Simulation summary

a freestanding HfO₂ membrane with (001) faces and 6 cation layers, derived from the polar oIII polymorph (Pca2_1) (biaxially strained by -1.5%, bare surfaces, polar axis [001], surface polarity assigned as cut) was studied in r2SCAN+rVV10 (remark: not checked against measurements; the film left that phase as it relaxed, and what it became depends on the search), where its avg. O bond length (O CN = 2, negative polar face) equals 2.01 Å, its mean QTAIM charge of O coordinated by 2 cations at the negative-polarization surface equals -1.27 e, its avg. O bond length (O CN = 3, negative polar face) equals 2.05 Å, its mean QTAIM charge of O coordinated by 3 cations at the negative-polarization surface equals -1.28 e, its avg. O bond length (O CN = 4, negative polar face) equals 2.22 Å and its mean QTAIM charge of O coordinated by 4 cations at the negative-polarization surface equals -1.35 e.
Within r2SCAN+rVV10, a freestanding Hf₀.₅Zr₀.₅O₂ membrane with (101) faces and 8 cation layers, derived from the polar oIII polymorph (Pca2_1) (polar c axis, alternating Hf and Zr planes, under +1.5% biaxial strain, clean surfaces) (remark: not checked against measurements; it may have no barrier to the lower form; only metastable) is found to have an avg. O bond length (O CN = 2, negative polar face) of 2.01 Å, a mean QTAIM charge of O coordinated by 2 cations at the negative-polarization surface of -1.27 e, an avg. O bond length (O CN = 3, negative polar face) of 2.10 Å and a mean QTAIM charge of O coordinated by 3 cations at the negative-polarization surface of -1.28 e.
Within r2SCAN+rVV10, a freestanding ZrO₂ membrane with (112) faces and 8 cation layers, derived from the tetragonal P42/nmc polymorph (indexed with a = 3.6 Å, b = 3.6 Å, c = 5.2 Å, O adatoms in a peroxo configuration, 1 per 37 Å² cell on each face) (remark: not checked against measurements) is found to have an average bond length of 2-fold coordinated surface O of 2.03 Å, a mean Bader charge of 2-coordinate oxygen at the surface of -1.25 e, an average bond length of 3-fold coordinated surface O of 2.11 Å, a mean Bader charge of 3-coordinate oxygen at the surface of -1.31 e, a mean bond length of peroxide O bound to 2 cations (at the surface) of 2.22 Å and a mean Bader charge of peroxide O bound to 2 cations (at the surface) of -0.69 e.